Simulation summary

With r²SCAN+U, we obtain for neutral V_{Mn} in MnMg2Ba2F10 (space group C2/m, No. 12) a change in net magnetic moment per vacancy of -7 μ_B.
With r2SCAN, we obtain for Nb2P4O15 (space group P21, No. 4) a calculated bandgap of 4.12 eV.
With r2SCAN, we obtain for Cu2YSb2(104) (space group P4/nmm, No. 129) (remark: perhaps lowered by a distortion) a surface energy per unit area of 0.35 J/m^2.
Calculations on ordered Mg0.5Hg0.5SnP2 (space group I-4, No. 82) with HSE06 with spin-orbit coupling where it matters, averaged at 300 K, over all directions yield a direction-averaged hole mass from HSE06 of 0.62 m_0.
Calculations on CaCo3O(PO4)3 (space group P21/m) with r²SCANh yield a net spin moment of 0.00 μB per atom.
Calculations on Gd2O5C (space group Cmcm, No. 63) with PBEsol, at the ground state's structure yield an estimated depth of the Ce³⁺ 5d level below the conduction band edge of 0.53 eV.
With r2SCAN, we obtain for Y4Si3(111) (space group I-43d, No. 220) a surface energy per unit area of 1.42 J/m^2.
With HSE06, we obtain for HfTe7S8O32 (space group P1, No. 1) a calculated Eg (with SOC) of 4.13 eV, a density of 4.09 g/cc and a formation energy ΔEcp relative to the most competing phases of 121 meV/atom.
With r2SCAN, we obtain for interstitial P in ThFeAsN (space group P4/nmm) a binding energy (BE) of one additional P atom of -1.96 eV, a relaxation volume of one P interstitial of 18.9 Å³ and a M_tot(host cell + one P atom) − M_tot(host cell) of 1 μ_B.
With vdW-DF-cx, we obtain for α-GeSe (space group Pnma) a formation energy from the elements of -0.24 eV atom⁻¹. In experiments on it, the formation enthalpy is -50.3 kJ/mol, or -0.26066 eV/atom (298.15 K).
With r2SCAN, we obtain for ordered Mg0.5Cd0.5Te (space group R3m, No. 160) a net spin moment of 0.00 μB per atom.
With r²SCAN+rVV10, we obtain for CdSeHBr (space group P63mc, No. 186) a formation energy from the elements of -0.54 eV atom⁻¹.
With r²SCAN+rVV10, we obtain for SnGd3O (space group Pm-3m, No. 221) a formation energy from the elements of -1.64 eV atom⁻¹.
Calculations on Li2CuZn2 (space group R-3m) with r2SCAN yield a shear modulus of elasticity of 31 GPa and a tensile modulus of 80 GPa.
Calculations on Li_{Ca} in Ca2BaO3 (space group P-3m1, No. 164) with the study of a defect (r²SCAN, against HSE06's band edges, with one trapped carrier's self-interaction removed) yield a defect formation energy for a midgap Fermi level, minimized over the allowed atomic chemical potentials of 0.64 eV and a ΔHf of the defect at EF = E_VBM + Eg/2 on its energetically preferred site, in its most favorable growth limit of 0.64 eV.
Calculations on ordered Mg0.25Hg0.25Cd0.5S(110) (space group I-42m, No. 121) with HSE06, as a correction to r²SCAN+rVV10 yield a HSE06 ionisation potential (IP) of 6.69 eV and a HSE06 electron affinity of the most stable surface of 4.40 eV.